Computed values

[r2SCAN with the gap of HSE06, with independent particles] Bi3Mg4Rb (space group P4/mmm): film extinction coefficient at 193 nm = 1.92, optical constant n of the film at a wavelength of 193 nm = 0.73
[HSE06 hybrid DFT] Mg2Ca2As2O (space group C2/m): calculated bandgap energy = 2.0 eV